Simulation summary

| Crystal | Case | Theory | Remark | Adsorption energy of the reactant before it reacts (negative values mean binding) [eV] | ΔE_rxn from the separated reactants to the separated products [eV] | Reaction energy from separated reactants to adsorbed products, before desorption [eV] | Desorption energy of the gas-phase product [eV] |
|---|---|---|---|---|---|---|---|
| SiO₂(101) surface (α-cristobalite) bearing 4.9 OH/nm² as single silanols | reaction O-H* + CrO2Cl2 → O-CrO2Cl* + HCl (first ligand exchange), 1.63 nm² surface cell | HSE06-D3(BJ)//r2SCAN+rVV10 | not checked against measurements | -0.51 | -0.12 | -0.34 | 0.22 |